First-principles data

With B2GP-PLYP-D3(BJ)//ωB97X-D3(BJ), we obtain for the reaction LaCl3(OH2)(g) → LaCl3(g) + H2O(g) (remark: not checked against measurements) a 0 K bond dissociation energy of 1.04 eV.

Calculations on the splitting of a free IrOBr molecule into neutral IrO and Br fragments with CCSD(T)//ωB97X-D3(BJ) (remark: not checked against measurements; some of this molecule's thresholds have a large triples correction; spin-contaminated; a ground state's spin is unsure) yield a 0 K bond dissociation energy of 3.70 eV.

With B2GP-PLYP-D3(BJ)//ωB97X-D3(BJ), we obtain for the reaction ScCl2(SH)(g) → ScCl2(g) + SH(g) (remark: not checked against measurements) a 0 K bond dissociation energy of 4.10 eV.

Calculations on the splitting of a free MoSCl2 molecule into neutral MoCl2 and S fragments with CCSD(T)//ωB97X-D3(BJ) (remark: not checked against measurements; some of this molecule's thresholds have a large triples correction) yield a 0 K bond dissociation energy of 4.68 eV.

With CCSD(T)//ωB97X-D3(BJ), we obtain for the splitting of a free MgF(NH2) molecule into neutral Mg(NH2) and F fragments (remark: not checked against measurements) a 0 K bond dissociation energy of 6.15 eV.

Calculations on the gas-phase dissociation VO2Br → VO2 + Br with PBE0-D3(BJ)//ωB97X-D3(BJ) (remark: not checked against measurements) yield a 0 K bond dissociation energy of 3.55 eV.

Calculations on the gas-phase dissociation SnMeBr3 → SnBr3 + CH3 with CCSD(T)//ωB97X-D3(BJ) (remark: not checked against measurements) yield a 0 K bond dissociation energy of 2.82 eV.

With B2GP-PLYP-D3(BJ)//ωB97X-D3(BJ), we obtain for the reaction Ru(C6H6)(C4H6)(g) → Ru(C4H6)(g) + C6H6(g) (ligand: butadiene) (remark: not checked against measurements) a 0 K bond dissociation energy of 3.45 eV.

Calculations on the reaction AlH2(NiPr2)(g) → AlH2(g) + NiPr2(g) with ωB97M-V//ωB97X-D3(BJ) (remark: not checked against measurements) yield a 0 K bond dissociation energy of 4.05 eV.

With ωB97M-V//ωB97X-D3(BJ), we obtain for the splitting of a free SiF2(SH) molecule into neutral SiF(SH) and F fragments (remark: not checked against measurements) a 0 K bond dissociation energy of 4.46 eV.

Calculations on the gas-phase dissociation AlMeI → AlMe + I with r2SCAN-D4//ωB97X-D3(BJ) (remark: not checked against measurements) yield a 0 K bond dissociation energy of 2.50 eV.

Calculations on the gas-phase dissociation P(SH)2 → P(SH) + SH with PBE0-D3(BJ)//ωB97X-D3(BJ) (remark: not checked against measurements; a ground state's spin is unsure) yield a 0 K bond dissociation energy of 2.80 eV.

With ωB97M-V//ωB97X-D3(BJ), we obtain for the splitting of a free SnH2(NH2) molecule into neutral SnH(NH2) and H fragments (remark: not checked against measurements) a 0 K bond dissociation energy of 1.49 eV.

With B2GP-PLYP-D3(BJ)//ωB97X-D3(BJ), we obtain for the gas-phase dissociation WCl2Br3 → WClBr3 + Cl (remark: not checked against measurements) a 0 K bond dissociation energy of 2.83 eV.

Calculations on the gas-phase dissociation APTES → CH3CH2OSi(CH2CH2)(OCH2CH3)2 + CH2NH2 (parent molecule: (3-aminopropyl)triethoxysilane) with ωB97M-V//ωB97X-D3(BJ) (remark: not checked against measurements) yield a 0 K bond dissociation energy of 3.38 eV.

With CCSD(T)//ωB97X-D3(BJ), we obtain for the splitting of a free CoF2(OH) molecule into neutral CoF(OH) and F fragments (remark: not checked against measurements) a 0 K bond dissociation energy of 3.34 eV.

With B2GP-PLYP-D3(BJ)//ωB97X-D3(BJ), we obtain for the gas-phase dissociation AsMe2(SMe) → AsMe2 + SMe (remark: not checked against measurements) a 0 K bond dissociation energy of 2.59 eV.

Calculations on the gas-phase dissociation AlCl(SMe) → Al(SMe) + Cl with r2SCAN-D4//ωB97X-D3(BJ) (remark: not checked against measurements) yield a 0 K bond dissociation energy of 3.66 eV.

With r2SCAN-D4//ωB97X-D3(BJ), we obtain for the gas-phase dissociation In(OEt) → In + OEt (remark: not checked against measurements; a structure keeps a stray imaginary mode) a 0 K bond dissociation energy of 3.26 eV.

With r2SCAN-D4//ωB97X-D3(BJ), we obtain for the splitting of a free CH2FI molecule into neutral CH2I and F fragments (remark: not checked against measurements) a 0 K bond dissociation energy of 4.47 eV.

With ωB97M-V//ωB97X-D3(BJ), we obtain for the gas-phase dissociation tBuNH2 → CH3C(CH2)(CH3)NH2 + H (parent molecule: tert-butylamine) (remark: not checked against measurements) a 0 K bond dissociation energy of 4.32 eV.

Calculations on the gas-phase dissociation P(OEt)2 → P(OEt) + OEt with CCSD(T)//ωB97X-D3(BJ) (remark: not checked against measurements; a structure keeps a stray imaginary mode) yield a 0 K bond dissociation energy of 3.59 eV.

Calculations on the splitting of a free CHI3 molecule into neutral CHI2 and I fragments with B2GP-PLYP-D3(BJ)//ωB97X-D3(BJ) (remark: not checked against measurements) yield a 0 K bond dissociation energy of 1.93 eV.

Calculations on the gas-phase dissociation B(OEt)3 → B(OEt)2 + OEt with r2SCAN-D4//ωB97X-D3(BJ) (remark: not checked against measurements; a structure keeps a stray imaginary mode) yield a 0 K bond dissociation energy of 5.39 eV.